| Formula | Symmetry | Case | Method | Remark | Surface energy σ [J m⁻²] |
|---|---|---|---|---|---|
| Zr3Ge2 | P4/mbm, #127 | (201) surface plane | r²SCAN+rVV10 | - | 2.06 |
| Y12Bi3AsO28 | C2/m, #12 | (100) surface plane | DFT-r2SCAN | - | 1.09 |
| MgZn2P2 | P-3m1, #164 | (10-11) surface plane | DFT-r2SCAN | - | 0.56 |
| antiperovskite Mn3RhN | Pm-3m, #221 | (310) surface plane | DFT-r2SCAN | - | 1.79 |
| Ba3GaN3 | P63/m, #176 | (10-11) surface plane | DFT-r2SCAN | - | 0.49 |
| inverse spinel zinc orthostannate | Imma, #74 | (110) surface plane | DFT-r2SCAN | - | 1.19 |
| Sc2OsRh | Fm-3m, #225 | (110) surface plane | r²SCAN+rVV10 | - | 2.40 |
| InTe2 | Cmcm | (130) surface | r²SCAN+rVV10 | - | 0.34 |
| Tl2PbSb | Pbcm | (130) surface | r²SCAN+rVV10 | - | 0.44 |
| La3Ni3Sn4 | I-43d, #220 | (211) surface plane, NSP calculation | DFT-r2SCAN | - | 0.96 |
| TmFe3Si2 | P6/mmm | (21-30) surface | DFT-r2SCAN | - | 2.27 |
| ZnGaPbSb3 | Imm2, #44 | (011) surface plane | r²SCAN+rVV10 | - | 0.56 |
| CuCd2InSe4 | Cm, #8 | (11-1) surface plane | r²SCAN+rVV10 | - | 0.44 |
| ZrRuAs | P-62m, #189 | (10-11) surface plane | DFT-r2SCAN | - | 1.70 |
| Ag2Al2SeS3 | C2, #5 | (20-1) surface plane | DFT-r2SCAN | - | 0.50 |
| SrYScTe4 | Pnma | (001) surface | DFT-r2SCAN | - | 0.50 |
| AgZnAl2 | R-3m, #166 | (11-20) surface plane | DFT-r2SCAN | - | 0.92 |
| SrCuSb | P63/mmc, #194 | (10-13) surface plane | DFT-r2SCAN | - | 0.83 |
| HgBiSb | P3m1, #156 | (0001) surface plane | DFT-r2SCAN | - | 0.22 |
| TlMgCl3 | Pnma | (011) surface | r²SCAN+rVV10 | - | 0.47 |
| AgAu5Si | P4/mmm, #123 | (112) surface plane | DFT-r2SCAN | - | 0.85 |
| Hf3SiN2 | P63/mmc, #194 | (10-10) surface plane | DFT-PBEsol | - | 1.85 |
| Ba3La4O9 | Cc, #9 | (101) surface plane | DFT-r2SCAN | - | 0.84 |
| PbPt7(SO4)8 | P-1, #2 | (10-1) surface plane | DFT-r2SCAN | perhaps lowered by a distortion | 0.61 |
| IrAl3 | P63/mmc | (0001) surface | DFT-r2SCAN | - | 1.52 |
| WC-type molybdenum monocarbide | - | (21-30) surface plane | DFT-r2SCAN | - | 3.64 |
| Ag16Ga8B8SeS31 | P1, #1 | (010) surface plane | DFT-r2SCAN | - | 0.34 |
| Ba5Pd2 | C2/c, #15 | (100) surface plane | DFT-r2SCAN | - | 0.35 |
| TaNiP | Pnma, #62 | (112) surface plane, NSP calculation | DFT-r2SCAN | - | 1.74 |
| LaYO2 | R-3m | (02-21) surface | DFT-r2SCAN | - | 0.78 |
| Hf4N5 | C2/m | (201) surface | DFT-r2SCAN | - | 1.42 |
| Ba2Pd9Sb3 | C2/c | (110) surface | DFT-PBEsol | - | 0.96 |